{"formula": "CaMnO3", "sg": "#62", "xc": "r2SCAN+U", "calculated density [g/cm^3]": 4.61, "decomposition energy ΔEd (compound minus competing phases) [meV per atom]": 12}
{"formula": "Fe3As", "sg": "#63", "xc": "DFT-r2SCAN", "calculated density [g/cm^3]": 7.75, "decomposition energy ΔEd (compound minus competing phases) [meV per atom]": 26, "E_coh [eV/atom]": 4.25, "density of states at the Fermi level [per eV per atom]": 0.45}
{"formula": "CrMoO4", "sg": "#12", "xc": "r2SCAN+U", "calculated density [g/cm^3]": 4.78, "decomposition energy ΔEd (compound minus competing phases) [meV per atom]": 54}
{"formula": "BiAl2O3F3", "sg": "#185", "xc": "r2SCAN+D4", "calculated density [g/cm^3]": 5.47}
{"formula": "K2Ni2C6O15", "sg": "R-3c", "xc": "r2SCAN+U", "calculated density [g/cm^3]": 2.56, "decomposition energy ΔEd (compound minus competing phases) [meV per atom]": 67}
{"formula": "SrZrN2", "sg": "#129", "xc": "DFT-r2SCAN", "calculated density [g/cm^3]": 5.05, "decomposition energy ΔEd (compound minus competing phases) [meV per atom]": -88, "E_coh [eV/atom]": 5.83}
{"formula": "CsScO2", "sg": "#194", "xc": "DFT-r2SCAN", "calculated density [g/cm^3]": 5.40, "decomposition energy ΔEd (compound minus competing phases) [meV per atom]": 120, "E_coh [eV/atom]": 5.40}
{"formula": "Ba4MnO6", "sg": "I4/mmm", "xc": "DFT-r2SCAN", "calculated density [g/cm^3]": 6.22, "decomposition energy ΔEd (compound minus competing phases) [meV per atom]": 19, "E_coh [eV/atom]": 5.28}
{"formula": "ThAl4C4", "sg": "#164", "xc": "DFT-r2SCAN", "calculated density [g/cm^3]": 5.44, "decomposition energy ΔEd (compound minus competing phases) [meV per atom]": 83, "E_coh [eV/atom]": 5.90}
{"formula": "BeGa2SbAsTe", "sg": "#156", "xc": "r2SCAN+rVV10", "calculated density [g/cm^3]": 5.34, "decomposition energy ΔEd (compound minus competing phases) [meV per atom]": 59, "E_coh [eV/atom]": 3.36, "density of states at the Fermi level [per eV per atom]": 0.01}
{"formula": "Ce2ZrO6", "sg": "#15", "xc": "DFT-r2SCAN", "calculated density [g/cm^3]": 6.70, "decomposition energy ΔEd (compound minus competing phases) [meV per atom]": 35, "E_coh [eV/atom]": 7.10}
{"formula": "Cs2Ta(O2)ClF4", "sg": "Cmc21", "xc": "r2SCAN+rVV10", "calculated density [g/cm^3]": 4.63, "decomposition energy ΔEd (compound minus competing phases) [meV per atom]": 131, "E_coh [eV/atom]": 4.82}